First-principles data

rev-vdW-DF2 run on adlayer of NiCp on Al-terminated NiAl(100), periodic surface cell of 1.49 square nanometres finished: WF at 0.7 per nm² = 3.84 eV, mean Bader charge per adsorbate at 0.7 per nm² = -1.39 e, WF at 1.3 per nm² = 3.63 eV, mean Bader charge per adsorbate at 1.3 per nm² = -1.39 e, WF at 2.0 per nm² = 3.51 eV, mean Bader charge per adsorbate at 2.0 per nm² = -1.40 e